First-principles data

Task: estimate the RPBE//r²SCAN+rVV10 result for the etch step (*Si)3SiF + ClF(g) → (*Si)2SiF2 + *SiCl (ClF breaking the Si-Si back bond) on Si(111) terminated with one F per outermost Si atom (A = 1.15 nm² per surface cell) (remark: not checked against measurements).
Answer: adsorption energy of the reactant in the initial state, negative when bound 0.22 eV

Task: estimate the RPBE//r²SCAN+rVV10 result for the reaction O-GaMe2* + O → O-GaMe(CH2)* + OH (hydrogen abstraction by a radical; following O-H* + GaMe3 → O-GaMe2* + CH4; the grafted Ga is bonded to one O and one OH of the surface) on α-cristobalite SiO₂(101) at a hydroxyl coverage of 4.9 nm⁻² (one OH per silanol Si) (lateral cell size 1.63 nm²) (remark: not checked against measurements; no other adsorption site was searched).
Answer: pre-reaction adsorption energy (negative = energetically favorable) -0.29 eV